DFT results

- monoclinic Ag2 As2 Ba5 S1 (#12), neutral vacant silver site, Ag-rich: r2SCAN+rVV10 formation energy -0.16 eV
- rhombohedral Cu1 Lu1 O2 (#166): HSE calculated band gap 3.88 eV
- Ni5Cr2O8 (P-3): r²SCAN formation energy -1.56 eV/atom
- In3GaSe3 (Pnnm): the study of doping limits (r2SCAN+rVV10, against HSE06's band edges) p-type doping limit above the valence-band top 0.18 eV, n-type doping limit below the conduction-band bottom 0.04 eV